Computed values

[MACE-MPA-0 (machine-learned potential)] Ca3LaSn12 [P4/mmm], neutral Sn vacancy (site 3 of 5), 32-atom cell, from the pure elements: formation energy = 0.56 eV
[PET-MAD-S 1.6 (machine-learned potential)] ordered Sc7Hf0.5Ti0.5 [#38], neutral scandium monovacancy (V_Sc) (site 1 of 7), 32-atom supercell, elemental reference states: formation energy = 1.80 eV
[N12] ordered Hg0.5Cd0.5S0.5Te0.5 [#160], neutral tellurium monovacancy (V_Te), 28-atom supercell, elemental reference states: formation energy = 1.18 eV
[r2SCAN+SOC] IrPtSc2 [#65], neutral hydrogen at an interstitial site (H_i), 32-atom supercell, elemental reference states (remark: doubtful: it includes the strain energy of another functional's geometry): formation energy = -0.04 eV
[PET-OMat-S (machine-learned potential)] ordered Mg0.5Zn0.5Ni2 [#216], neutral boron at an interstitial site (B_i), 24-atom supercell, elemental reference states: formation energy = 0.64 eV
[PET-MAD-S 1.6 (machine-learned potential)] NiSi2Sr [#160], neutral hydrogen at an interstitial site (H_i), 32-atom supercell, elemental reference states: formation energy = -0.05 eV
[PBEsol] ordered Mg0.5Cd0.5O [#122], neutral magnesium monovacancy (V_Mg), 32-atom supercell, elemental reference states: formation energy = 8.74 eV
[LDA] CrCuPt6 [#225], neutral chromium-on-copper antisite defect (Cr_Cu), 32-atom supercell, elemental reference states (remark: doubtful: it includes the strain energy of another functional's geometry): formation energy = -0.72 eV
[MACE-MPA-0 (machine-learned potential)] As5AuSr8 [#82], neutral strontium monovacancy (V_Sr) (site 1 of 2), 28-atom supercell, elemental reference states: formation energy = 3.04 eV
[MACE-MPA-0 (machine-learned potential)] Au2BaMgZn2 [#12], neutral oxygen at an interstitial site (O_i), 24-atom supercell, elemental reference states: formation energy = -2.97 eV
[r2SCAN] Hf2InNTi [#123], neutral oxygen at an interstitial site (O_i), 30-atom supercell, elemental reference states (remark: doubtful: it includes the strain energy of another functional's geometry): formation energy = -3.69 eV
[PBEsol] LaPdTl [#157], neutral lanthanum-on-palladium antisite defect (La_Pd) (9-fold site), 27-atom supercell, elemental reference states: formation energy = 2.79 eV
[PBEsol] Nb5Ru3 [#123], neutral niobium-on-ruthenium antisite defect (Nb_Ru) (site 2 of 2), ruthenium-rich, 32 atoms/cell: formation energy = -0.38 eV
[LDA] Ge2SSnTe2 [#6], neutral tin-on-sulfur antisite defect (Sn_S) (next to 4 Ge and 2 Sn), 24-atom supercell, elemental reference states (remark: doubtful: it includes the strain energy of another functional's geometry): formation energy = 1.60 eV
[LDA] Ni5Si2 [#66], neutral nickel monovacancy (V_Ni) (12-fold site), silicon-rich, 28 atoms/cell (remark: doubtful: it includes the strain energy of another functional's geometry): formation energy = 0.78 eV
[r2SCAN+rVV10] FeMnSnTa [#216], neutral iron-on-tin antisite defect (Fe_Sn), 32-atom supercell, elemental reference states (remark: doubtful: the cells may differ in a second way, such as a distortion that only some of them made, so their differences needn't come from the stated change): formation energy = 0.25 eV